Simulation summary

formula	case	functional	remark	result
interstitial O at the Σ7 (321)[-111] symmetric tilt grain boundary in CsCl-type NiAl	most favorable interstitial site, 1 solute per 0.92 nm² of boundary	DFT (r2SCAN)	not checked against measurements	energy change on segregation from an interstitial site in bulk NiAl (negative if energetically favourable) -1.55 eV
F in an interstitial site at the NiAl(110)–Ru(0001) coincidence boundary	0.93 nm² of interface per solute atom, supercell with 8:15 surface cells, rotation angle 30°, in-plane strains in Ru of -0.2% and -2.2%	DFT (PBEsol)	not checked against measurements; an idealized interface, with no sites tried inside the Ru	segregation energy at the most stable site, relative to an interstitial site in bulk NiAl (negative = favourable) -0.85 eV